{"formula": "monoclinic Li4Pt5O12", "sg": "C2/c", "xc": "r2SCAN", "optical dielectric constant calculated with r2SCAN": 5.37}
{"formula": "monoclinic RbInCrF4", "sg": "Cm", "xc": "r2SCAN", "largest atomic magnetic moment [μB]": 2.75, "magnetization [T]": 0.00, "E(lowest non-FM order) − E(FM) [meV per magnetic atom]": -71}